Compound	Space group	Method	Remark	Result
Ba3LaO4	C2/m	r²SCAN	-	density 6.31 g/cm³; energy above competing phases 26 meV/atom; states at Fermi level 0.22 per eV per atom
Ca7Sn16TcO32	Cm	r²SCAN	with spin-orbit coupling	energy above competing phases 141 meV/atom